Calculated properties

formula  space group  case  theory  isotropic ¹¹B hyperfine coupling a [MHz]  axial ¹¹B hyperfine coupling b (A∥ = a + 2b) [MHz]  quadrupole coupling eQVzz/h of ¹¹B [MHz]  net spin on the atom (in its Voronoi cell) [electrons]
BN  F-43m  V_N–Mg_B complex, charge -1, spin 1/2, about Cs symmetry, nucleus: B with 4 N at 1.56 Å, 2.46 Å from the atom with the most spin  PBEsol on HSE06 geometries  13.1  1.26  -0.10  0.013